Task: estimate the r²SCAN+rVV10 result for the etch step (*O)2GeF2 + HF(g) → (*O)GeF3 + *OH (HF breaking the Ge-O back bond; once the site has reacted with 1 HF; Ge in place of the reacting Si atom) on hydroxylated (101) face of α-cristobalite (SiO2) bearing 4.9 Q³ silanols per nm² (A_cell = 1.63 nm²).
Answer: vibrational zero-point correction to ΔE‡ with respect to the pre-reaction adsorption complex -0.07 eV, ZPE correction to the transition-state energy relative to the separated reactants 0.02 eV, ZPE correction to the reactant adsorption energy 0.09 eV and ΔZPE of reaction, from isolated reactants to product 0.11 eV

Q: What does r²SCAN+rVV10 give for the etch step (*Si)3SiH + MeOH(g) → (*Si)3Si(OCH3) + H2(g) (MeOH replacing H) on Si(111) with one H on each top Si atom (1.15 nm² slab cell)?
A: The change in zero-point energy from the adsorbed state to the transition state is -0.11 eV, the zero-point energy correction to the transition-state energy, relative to the separated reactants is -0.08 eV, the zero-point correction to the adsorption energy before reaction is 0.03 eV and the ZPE(separated products) − ZPE(separated reactants) is -0.18 eV.